First-principles data

Compound, Case, Theory, Remark, ¹⁷⁷Hf isotropic hyperfine parameter a_iso [MHz], b(¹⁷⁷Hf) in A∥ = a + 2b [MHz]
ferroelectric orthorhombic HfO2, "hydrogen-hydrogen pair (H_i–H_i), charge +1, spin 1/2, about C1 symmetry, nucleus: Hf with 7 O at 2.13 to 2.21 Å and 1 H at 2.45 Å, 2.59 Å from the atom with the most spin", hybrid DFT (HSE06), "hardly checked against measurements for such a metal; this charge is never the stable one; the electron may be partly the host's own; the orbital term is left out, and may be large; the isotropic part lacks core polarization", -0.72, 10.5